Computed values

Q: What does RPBE ΔSCF on r2SCAN+rVV10 geometries give for a C atom (in C6MoO5; bonded to Mo, and to 3 Al of the surface) of reacted Mo(CO)6 (split into C6MoO5 (on Al) and O (on Al)) on bare Al(111) (coverage 0.91 per nm²) (remark: not checked against measurements; other products may be lower)?
A: The core-level C 1s binding-energy shift (relative to C bonded to O and Mo in gaseous hexacarbonylmolybdenum, after adding the adsorbate-free surface's work function) is -7.52 eV.

Task: estimate the GGA-PBEsol result for Ge at the coincidence interface of Cu(111) with O-terminated α-quartz SiO2(0001) (one solute atom per 0.66 nm², matched at 4:1 surface cells, rotated by 0°, SiO2 strained by 2.8% and 2.8%) (remark: the same calculation in r2SCAN missed its lab check; an idealized interface, with no sites tried inside the SiO2; the conductor would break within itself first; the bare oxygen-rich face may have a lower form).
Answer: Rice-Wang change in the work of separation per solute atom (negative if embrittling) (solute on the Cu fracture surface) -0.65 eV

Q: What does B2GP-PLYP-D3(BJ)//ωB97X-D3(BJ) give for the gas-phase dissociative ionization e⁻ + SeH(OSiMe3) → SeH + OSiMe3⁺ (rearranged) + 2 e⁻ (remark: not checked against measurements)?
A: The thermochemical threshold energy at 0 K is 8.61 eV.

Q: What does harmonic transition-state theory on optB88-vdW//rev-vdW-DF2 give for breakdown of SiH3SiHSiH3 already adsorbed on Si/Ti-terminated Ti5Si3(0001) into SiH3SiH* and SiH3* (remark: the same calculation in rev-vdW-DF2 missed its lab check on barriers; the program warned about an electronic state; the barrier may be far too high, as the top wasn't joined to the reactant; no saddle, as the path falls straight to the products)?
A: The log10 of the forward rate constant in s⁻¹ (200 °C) is 7.2, the log10 of the forward rate constant in s⁻¹ (300 °C) is 8.2, the log10 of the forward rate constant in s⁻¹ (400 °C) is 8.9 and the log10 of the backward rate constant in s⁻¹ (300 °C, per site at unit coverages) is -1.3.

Task: estimate the HSE result for B on N's site in BN in F-43m (charge 0, spin 1, about Cs symmetry, nucleus: N with 4 B at 1.54 to 1.58 Å, 2.57 Å from the atom with the most spin, mean of 2 alike) (remark: the ground state is unsure).
Answer: isotropic ¹⁴N hyperfine coupling a 4.33 MHz, axial ¹⁴N hyperfine coupling b (A∥ = a + 2b) 1.50 MHz, quadrupole coupling eQVzz/h of ¹⁴N -0.26 MHz, field-gradient asymmetry η 0.39, net spin on the atom (in its Voronoi cell) 0.049 electrons and net s spin on the atom (in its PAW sphere) 0.003 electrons

Q: What does DD-PBE0 on HSE06 geometries give for a nearest-neighbor P_In–N_P pair in zincblende InP (charge +1, spin 1/2, about C3v symmetry, nucleus: N with 3 In at 2.21 Å, part of the defect and with the most spin) (remark: this charge is never the stable one)?
A: The isotropic ¹⁴N hyperfine coupling a is 27.9 MHz, the axial ¹⁴N hyperfine coupling b (A∥ = a + 2b) is 35.0 MHz, the quadrupole coupling eQVzz/h of ¹⁴N is 2.30 MHz and the net spin on the atom (in its Voronoi cell) is 0.792 electrons.

Task: estimate the rev-vdW-DF2 result for COOH adsorbed on C6H6-precovered Mo(110) with 1.7 C6H6 per nm² (simulation cell of 1.75 nm² in the surface plane).
Answer: shortest bond from adsorbate O to surface Mo 2.18 Å, shortest bond from adsorbate C to surface Mo 2.12 Å, longest O-C bond length within the adsorbate 1.37 Å and O-H bond length within the adsorbate 0.98 Å

Q: What does HSE give for La on Hf's site next to W on Hf's site in HfZrO4 in Pc (polar orthorhombic phase, Hf and Zr in alternate (001) planes, charge -2, spin 3/2, about C1 symmetry, nucleus: La with 8 O at 2.23 to 3.00 Å, part of the defect, 3.44 Å from the atom with the most spin)?
A: The net spin on the atom (in its Voronoi cell) is 0.006 electrons, the net d spin on the atom (in its PAW sphere) is 0.002 electrons and the net f spin on the atom (in its PAW sphere) is 0.002 electrons.

Q: What does r²SCAN give for a nearest-neighbor H_i–W_Hf pair in monoclinic HfO2 (μ_tot(q = +1) = 2 μB, μ_tot(q = 0) = 1 μB, q = +1 in a metastable atomic configuration) (remark: the spin is unsure; a lower electronic state was found; from an extrapolated curve; such values missed their lab check)?
A: The relaxation energy (charge 0, from the geometry of charge +1) is 3.04 eV.

Q: What does rev-vdW-DF2 give for a 4-atom Fe cluster on bare GaN(10-10) (unreacted with the surface) (remark: the same calculation in r2SCAN+rVV10 missed its lab check; rests on an intact structure that is metastable against reacting with the surface; the flat form isn't level)?
A: The energy of the heaped or upright form less the flat-lying form is 0.07 eV.

Q: What does HSE give for an interfacial As dangling bond backed by two Ga and one Al, with H added, in Al2O3 on As-terminated GaAs(001) (bottom As-terminated (001) GaAs/Al2O3 interface #2, site 1.0 Å into GaAs) (remark: one site in one model)?
A: The net spin moment (charge state +1) is 1 μB and the largest Hirshfeld spin of one atom, on As (charge state +1) is 0.27 μB.

Task: estimate the GGA-PBEsol result for the band of the symmetric C-H stretch of CH3 bonded to Si (3 modes per cell) at the reacting site before the step SiMe3* → SiMe2* + Me* (earlier: SiMe3(NMe2) dissociates at its bond to NMe2) on bare Ir(111) surface (lateral cell size 1.0 nm²) (remark: not checked against measurements).
Answer: infrared intensity (per cell, field normal to the surface) 7.1 km/mol

Q: What does DD-r2SCAN give for a nearest-neighbor V_As–N_As pair in zincblende GaAs (overall spin moment 0 μB when the defect charge is +3, 1 μB when it is +2) (remark: one charge is never the lowest (negative U); such barriers missed their lab check, and real ones can be far lower)?
A: The classical capture barrier from the configuration-coordinate curves (hole capture at charge +2) is 0.03 eV and the Marcus capture barrier (hole capture at charge +2) is 0.02 eV.

Q: What does r2SCAN ΔSCF on r2SCAN+rVV10 geometries give for a Si atom (bonded to 3 H and N) of intact adsorbed SiH3(NiPr2) on clean β-Si3N4(0001) surface (θ = 0.67 nm⁻²) (remark: its lab check passed, but had no case like this; the surface is metastable, as it has a lower form; at best metastable, as a reacted form is lower)?
A: The core-level Si 2p3/2 binding energy (from the vacuum level of the adsorbate-free surface, calibrated to one measured line) is 107.62 eV, the core-level Si 2p3/2 binding-energy shift (relative to the substrate's own line) is 0.81 eV, the initial-state part of the Si 2p3/2 shift (relative to the substrate's own line) is 0.75 eV and the final-state (screening) part of the Si 2p3/2 shift (relative to the substrate's own line) is 0.06 eV.

Task: estimate the HSE06 ΔSCF on r2SCAN+rVV10 geometries result for a surface O atom (bonded to H and Si, and to Ru of the adsorbate; level with the adsorbate-free surface's top heavy atom) beside the adsorbed product of the step O-Ru(C5H5)* + O3 → O-Ru(C5H5O3)* (earlier: RuCp2 binds at O-H and loses Cp as CpH) on α-cristobalite SiO2(101) with 4.9 single silanols per nm² (coverage 0.61 per nm²) (remark: its lab check passed, but had no case like this; the product may have lower forms).
Answer: core-level O 1s binding energy (from the vacuum level of the adsorbate-free surface, calibrated to one measured line) 539.15 eV and core-level O 1s binding-energy shift (relative to the substrate's own line) 1.20 eV

Task: estimate the r2SCAN+rVV10 on r2SCAN geometries result for one impact of a neutral 25 eV F atom on Si(100)-2×1 fully covered by F-Si-Si-F dimers (vertical incidence, aimed 0.1 Å from the highest Si, line passing 0.59 Å from an F at z = +1.5 Å and 0.10 Å from an Si at z = 0 (z up from the top), slab 0 K) (remark: not checked against measurements; one trajectory, not a mean).
Answer: lasting energy change (of the relaxed slab holding the F and whatever left it, at rest, over the untouched slab and the free projectile) -3.90 eV

Q: What does r2SCAN+rVV10 give for the reaction Mo(CO)6 → Mo(CO)5* + CO* (dissociative adsorption) on bare Ta(110) surface (1.23 nm² slab cell) (remark: not checked against measurements)?
A: The adsorption energy before reaction (negative if bound) is -10.38 eV, the reaction energy (from the separated reactants to the product) is -9.15 eV and the reaction energy (from the separated reactants to the product, at the best site found) is -9.98 eV.

Task: estimate the rev-vdW-DF2 result for the reaction SiH3N(CH3)2* → N(CH3)2* + SiH3* on Si-terminated NiSi2(111) precovered with 5.2 CH2CHCH2 per nm² (1.15 nm² cell) (remark: this method missed its lab check on clean surfaces' barriers; the surface itself rearranges; the layer has a lower arrangement that the search missed; the barrier may be too high, as the path starts above the reactants' lowest state; the search may have missed a lower arrangement of the layer; the path may rise further; only an estimate, as no saddle converged).
Answer: activation barrier from the adsorbed reactant 2.48 eV

Task: estimate the HSE06 on r2SCAN geometries result for a Ga atom (neighbours O at 1.87, 1.92, 1.98 and 2.13 Å; H at 1.63 Å; nearest metal Ga at 3.11 Å; 1.63 Å from the defect) at interstitial H (charge -1; as H on metal; nearest metals Ga at 1.6 Å, Ga at 2.0 Å, Ga at 2.9 Å, Ga at 3.0 Å and In at 3.1 Å) in In-Ga-O in the amorphous phase (In:Ga at. ratio 1:2) (remark: such values missed their lab check; a learned potential made the glass; usually not the lowest form at this charge; the sign means little, as η is near 1).
Answer: quadrupole coupling C_Q of ⁷¹Ga -14.5 MHz and field-gradient asymmetry η 0.92

Task: estimate the LAK on r2SCAN geometries result for an O atom (neighbours Ga at 1.85 Å (which has 3 O), Zn at 1.96 Å (4 O), In at 2.14 Å (5 O); 3.1 Å from the defect) at an O vacancy holding one H (charge 0; as H on metal; the missing O was bonded to 1 Ga and 3 Zn; nearest metals Zn at 1.6 Å, Ga at 1.8 Å, Zn at 2.2 Å, Zn at 2.7 Å and Zn at 3.5 Å) in amorphous In-Ga-Zn-O (In:Ga:Zn = 1:3:6) (remark: not checked against measurements; a learned potential made the glass; this form is never the stable one in HSE06).
Answer: isotropic ¹⁷O hyperfine coupling -76.0 MHz, principal ¹⁷O hyperfine value (smallest in size) -62.0 MHz, principal ¹⁷O hyperfine value (middle in size) -63.0 MHz and principal ¹⁷O hyperfine value (largest in size) -104 MHz

Q: What does r²SCAN give for an O atom (bonded to 1 Ga and 3 Zn; 2.96 Å from the defect) at an O vacancy with one H 4.0 Å away (charge -1; as H on metal; the missing O was bonded to 2 Ga and 2 Zn; the metals nearest to the vacant site are Ga at 1.3 Å, Zn at 1.8 Å, Zn at 2.1 Å, Zn at 3.2 Å and Zn at 3.4 Å) in Ga-Zn-O in the amorphous phase (Ga:Zn at. ratio 1:1) (remark: such values missed their lab check; a learned potential made the glass; metals trap two of the electrons)?
A: The quadrupole coupling C_Q of ¹⁷O is 2.73 MHz and the field-gradient asymmetry η is 0.41.

Q: What does PBEsol on HSE06 geometries give for Tc_Si in 4H-SiC (4H polytype, charge 0, spin 1/2, on the quasi-cubic site of Si, about C1 symmetry, nucleus: Si with 4 C at 1.88 to 1.89 Å, 3.09 Å from the atom with the most spin, mean of 2 alike) (remark: the isotropic part lacks core polarization)?
A: The isotropic ²⁹Si hyperfine coupling a is -43.9 MHz and the axial ²⁹Si hyperfine coupling b (A∥ = a + 2b) is -3.35 MHz.

Q: What does HSE give for an O vacancy near the interface in HfO2/SiO2/Si(110) (0.1 Å into the amorphous HfO2 from interface 2, the first interface of SiO2 with HfO2, at a site bonded to 2 Hf + 1 Si) (remark: one site in one model; this method missed its lab check)?
A: The isotropic Si-29 hyperfine coupling of the atom with the most spin (charge state +1) is -888.6 MHz.

Task: estimate the PW6B95-D3(BJ)//ωB97X-D3(BJ) result for the gas-phase insertion TaBr5 + GeH2 → Ta(GeH2Br)Br4 (remark: the same calculation in ωB97M-V missed its lab check on transition metals' reaction enthalpies; the bond is only partly broken in the product).
Answer: reaction enthalpy at 298 K -167.6 kJ/mol

Q: What does DD-PBE0 + transition-state theory with r2SCAN prefactors give for V_O defect in amorphous Ga2O3 (realization no. 4 of the 180-atom cell) (remark: a learned potential made the glass; not checked against measurements; corrected for the glass's own relaxation; a lower path may be missing)?
A: The log10 of the diffusivity's Arrhenius prefactor in cm²/s (charge +2, 100 to 400 °C) is -0.3.

Task: estimate the HSE result for zinc on the aluminum site near the interface of a-Al2O3 on a-InGaZnO4 (0.0 Å from interface 1 in a-InGaZnO4, coordinated by 5 O) (remark: one site in one model; this method missed its lab check).
Answer: isotropic O-17 hyperfine coupling of the atom with the most spin (charge state 0) -37.0 MHz

Q: What does GGA-PBEsol give for Be diffusion along the coincidence interface of Rh(111) with Ti-terminated TiN(111) (matched at 16:13 surface cells, rotated by 13.9°, TiN strained by -0.4% and -0.4%) (remark: the same calculation in r2SCAN missed its lab check; an idealized interface; metastable, as the host can rebuild around the defect)?
A: The energy of the pair of substitutional Be and a vacancy on Rh sites above the most stable state of Be there is 1.51 eV.

Q: What does LDA give for La,P-codoped polar orthorhombic Hf0.5Zr0.5O2 (Pca2₁) with 3.12% La and 3.12% P on the cation sites (stress-free, one Hf15Zr15LaPO64 SQS, monodomain, 1 = long axis, 3 = polarization direction with fluorite as the nonpolar reference) (remark: not checked against measurements)?
A: The elastic constant C11 is 361 GPa, the elastic constant C22 is 363 GPa, the elastic constant C33 is 359 GPa, the elastic constant C23 is 140 GPa, the elastic constant C13 is 129 GPa and the elastic constant C12 is 149 GPa.

Q: What does rev-vdW-DF2 give for SiH3Cl adsorbed on Ni/Si-terminated NiSi(111) precovered with 1.9 (Cp) per nm² (1.54 nm² cell) (remark: an adsorbed state may be short-lived)?
A: The net Bader charge on the adsorbate is -0.21 e and the work function change on adsorption is 0.38 eV.

Q: What does r²SCAN give for an In atom (bonded to 6 O; 3.49 Å from the defect) at an O vacancy holding one H (charge +1; as H on metal; the missing O was bonded to 1 In, 1 Ga and 1 Zn; nearest metals Ga at 1.7 Å, Zn at 1.8 Å, In at 2.3 Å, Zn at 3.4 Å and In at 3.5 Å) in amorphous In-Ga-Zn-O (In:Ga:Zn = 5:1:3) (remark: such values missed their lab check, which had only other elements; a learned potential made the glass)?
A: The quadrupole coupling C_Q of ¹¹⁵In is -137 MHz and the field-gradient asymmetry η is 0.69.

Q: What does rev-vdW-DF2 give for SiH2I/IrSi(011) (b < a < c setting, Si-terminated) with 5.1 F/nm² preadsorbed (simulation cell of 1.57 nm² in the surface plane) (remark: a bond is so stretched that an adsorbate may be little more than its pieces; an adsorbed state may be short-lived)?
A: The shortest bond from adsorbate Si to surface Ir is 2.30 Å, the shortest bond from adsorbate H to surface Ir is 1.68 Å, the shortest bond from adsorbate I to surface Ir is 2.75 Å, the Si-H bond length within the adsorbate is 1.49 Å and the Si-I bond length within the adsorbate is 2.75 Å.

Q: What does PBE0-D3(BJ)/SMD//B3LYP-D4 give for the aqueous oxidation of the Ge-Si bond of Ge(OH)3-SiH3 (a cluster model of SiGe) by HO2⁻ (3 further explicit waters, etchant at 1 mol/L, multistep oxidation) (remark: this method missed its lab check; the change with temperature is unreliable; ωB97M-V's barriers for Ge and SiGe are far above those from measured etch rates)?
A: The log10 of the Eyring rate per bond in s⁻¹ (80 °C, 1 mol/L of etchant) is 3.3.